Computed values

| formula | symmetry | system | functional | result |
|---|---|---|---|---|
| monoclinic Ta5MoC6 (tantalum molybdenum carbide) | C2/m | pressurized to 5 GPa | DFT-PBE | mean density of states in a window of roughly ±0.4 eV centred on EF 0.339 states/eV per atom |
| orthorhombic Co3Pd intermetallic | Imm2 | ferromagnetic | LDA (VWN) | mean density of states in a window of roughly ±0.4 eV centred on EF 0.996 states/eV per atom; spin polarisation near the Fermi level -62.86 %; maximum atom-resolved spin moment 1.749 μ_B |
| tetragonal Fe7Co4Ni3 intermetallic | P4/mmm | -1% uniaxial strain parallel to [001] | DFT-PBE | mean density of states in a window of roughly ±0.4 eV centred on EF 0.947 states/eV per atom; spin polarisation near the Fermi level -63.39 %; maximum atom-resolved spin moment 2.783 μ_B; strain energy Es 0.172 meV atom⁻¹; tension-positive uniaxial stress -0.481 GPa |
| polydymite (Ni3S4) | - | (001) in-plane biaxial strain of -0.8% | WC | mean density of states in a window of roughly ±0.4 eV centred on EF 0.564 states/eV per atom |
| orthorhombic AgCu5Al6 intermetallic | Pmmm | - | DFT (r2SCAN) | mean density of states in a window of roughly ±0.4 eV centred on EF 0.253 states/eV per atom |
| TaVCN | P-6 | - | DFT (r2SCAN) | mean density of states in a window of roughly ±0.4 eV centred on EF 0.376 states/eV per atom |
| cubic La3Pt3Sb4 (lanthanum platinum antimonide) | I-43d | - | DFT (r2SCAN) | mean density of states in a window of roughly ±0.4 eV centred on EF 0.774 states/eV per atom |
| TaNb5N6 | P-6m2 | - | optB88-vdW | mean density of states in a window of roughly ±0.4 eV centred on EF 0.145 states/eV per atom |
| orthorhombic In | Cmce | - | DFT-PBEsol | mean density of states in a window of roughly ±0.4 eV centred on EF 0.302 states/eV per atom; highest Γ-point phonon frequency of the simulation cell 157.8 cm⁻¹ |
| Mo3ReS8 | Pmm2 | -3% biaxial strain in the (010) plane | r²SCAN+D3(BJ) | mean density of states in a window of roughly ±0.4 eV centred on EF 0.213 states/eV per atom; strain energy Es 25.57 meV atom⁻¹; average in-plane stress (tensile positive) -7.960 GPa |
| ScBN2 | Amm2 | - | DFT-PBEsol | mean density of states in a window of roughly ±0.4 eV centred on EF 0.044 states/eV per atom |
| MnFe2Pd4Ni5 | Pmm2 | - | LDA (VWN) | mean density of states in a window of roughly ±0.4 eV centred on EF 0.831 states/eV per atom; spin polarisation near the Fermi level -38.62 %; maximum atom-resolved spin moment 3.587 μ_B |
| hexagonal W6MoN7 (tungsten molybdenum nitride) | P-6m2 | (11-20) in-plane biaxial strain of +1% | optB86b-vdW | mean density of states in a window of roughly ±0.4 eV centred on EF 0.528 states/eV per atom |
| TaW5N6 | Cm | - | DFT-PBE | mean density of states in a window of roughly ±0.4 eV centred on EF 0.476 states/eV per atom |
| monoclinic W2SeTe3 | Pm | - | r²SCAN+D3(BJ) | mean density of states in a window of roughly ±0.4 eV centred on EF 0.213 states/eV per atom |
| orthorhombic Ru2P (ruthenium phosphide) | Pnma | (001) in-plane biaxial strain of +0.5% | DFT (r2SCAN) | mean density of states in a window of roughly ±0.4 eV centred on EF 0.854 states/eV per atom |
| trigonal PbGe2SnTe5 | P3m1 | P3m1 ordered phase, 10% dissimilar pairs | rev-vdW-DF2 | mean density of states in a window of roughly ±0.4 eV centred on EF 0.537 states/eV per atom; relative energy vs. the P3m1 ordering with 20% heteroatomic pairs 5.032 meV atom⁻¹ |
| hexagonal TaMoCN | P-6 | - | DFT (r2SCAN) | mean density of states in a window of roughly ±0.4 eV centred on EF 0.171 states/eV per atom |
| trigonal TaSi5C5Sn | P3 | - | DFT-PBEsol | mean density of states in a window of roughly ±0.4 eV centred on EF 0.230 states/eV per atom |
| monoclinic In3Ga3N4As2 | Cm | (001) in-plane biaxial strain of +3% | DFT-PBEsol | mean density of states in a window of roughly ±0.4 eV centred on EF 0.086 states/eV per atom; average in-plane stress (tensile positive) 1.569 GPa |
| orthorhombic Mn2Fe2PdNi11 intermetallic | Amm2 | (100) in-plane biaxial strain of +2% | DFT-PBEsol | mean density of states in a window of roughly ±0.4 eV centred on EF 0.851 states/eV per atom; spin polarisation near the Fermi level -24.81 %; maximum atom-resolved spin moment 3.326 μ_B; strain energy Es 6.618 meV atom⁻¹; average in-plane stress (tensile positive) 4.648 GPa |
| InAlSb2 | Cm | +2% uniaxial strain along [010], other dimensions held | DFT-PBEsol | mean density of states in a window of roughly ±0.4 eV centred on EF 0.537 states/eV per atom; strain energy Es 2.698 meV atom⁻¹; tension-positive uniaxial stress 1.608 GPa |
| trigonal TaV2Si3C6 | P3m1 | - | DFT (r2SCAN) | mean density of states in a window of roughly ±0.4 eV centred on EF 0.285 states/eV per atom |
| tetragonal Cd8SnSiGe2 | I4/mmm | - | DFT (r2SCAN) | mean density of states in a window of roughly ±0.4 eV centred on EF 0.229 states/eV per atom |